{"formula": "SrRhIrGa2", "sg": "No. 119", "xc": "r2SCAN", "K_0 [GPa]": 90}
{"formula": "Ba7In13", "sg": "No. 164", "xc": "r2SCAN", "K_0 [GPa]": 35}